Computed values

tetragonal Ir2PtNi in I-4m2, tetragonal, under biaxial strain of -0.75% in the (001) plane by HSE06 hybrid DFT (remark: without LO-TO splitting) -> maximum zone-center phonon frequency (no LO-TO splitting) 240 cm^-1
trigonal Mg2Y3Sn in P-3m1, trigonal by GGA-PBEsol (remark: without LO-TO splitting) -> maximum zone-center phonon frequency (no LO-TO splitting) 235 cm^-1
LaMnSi3 in I4mm by PET-OMat-S (machine-learned potential) (remark: without LO-TO splitting) -> maximum zone-center phonon frequency (no LO-TO splitting) 395 cm^-1
tetragonal Mg4LaAg in P4/mmm, tetragonal by HISS (remark: without LO-TO splitting) -> maximum zone-center phonon frequency (no LO-TO splitting) 244 cm^-1
monoclinic Al4SiGe3P4 in Cm, monoclinic, under biaxial strain of -1% in the (001) plane by GGA-PBEsol (remark: without LO-TO splitting) -> maximum zone-center phonon frequency (no LO-TO splitting) 443 cm^-1
monoclinic Co2NiAl3 in C2/m, monoclinic, under biaxial strain of -4.5% in the (001) plane by GGA-PBEsol (remark: without LO-TO splitting) -> maximum zone-center phonon frequency (no LO-TO splitting) 457 cm^-1
rhombohedral Ca3MoO6 in R-3, rhombohedral by PET-OMat-S (machine-learned potential) (remark: without LO-TO splitting) -> maximum zone-center phonon frequency (no LO-TO splitting) 724 cm^-1
orthorhombic Co4Ni in Immm, orthorhombic by MEAM (force field) (remark: without LO-TO splitting) -> maximum zone-center phonon frequency (no LO-TO splitting) 320 cm^-1